When C (Fd-3m) is calculated with revPBE, the TO phonon at Γ is 1281 cm⁻¹ and the LO phonon at Γ is 1281 cm⁻¹. As measured, it has a zone-centre TO phonon of 1332 cm⁻¹ (diamond, 300 K, Raman) and a zone-centre LO phonon of 1331 cm⁻¹ (diamond, degenerate with TO, Raman). We ran HSE06 on PtSe2 (P-3m1) (remark: it relaxed far from the starting structure; the highest polar mode's) and found that its TO phonon at Γ is 243 cm⁻¹. When Ga1 Sb1 is calculated with PBE0, the TO phonon at Γ is 228 cm⁻¹. Measurements on it find a zone-centre TO phonon of 224 cm⁻¹ (sphalerite, 298 K). When B1 PbTe is calculated with optB86b-vdW, the TO phonon at Γ is 40.7 cm⁻¹. When PbTe (Fm-3m) is measured, the zone-centre TO phonon is 32 cm⁻¹. When rock-salt EuSe (Fm-3m) is calculated with rev-vdW-DF2, the TO phonon at Γ is 145 cm⁻¹. As measured, it has a zone-centre TO phonon of 130 cm⁻¹ (cubic, 4.2 K, Raman scattering). When Ca12Al14O33 (I-4) is calculated with PBEsol (remark: the highest polar mode's), the TO phonon at Γ is 910 cm⁻¹. When xenotime TmPO4 is calculated with LDA (remark: the highest polar mode's), the TO phonon at Γ is 1072 cm⁻¹. We ran B3LYP on cubic perovskite SrTiO3 (remark: the highest polar mode's) and found that its TO phonon at Γ is 522 cm⁻¹.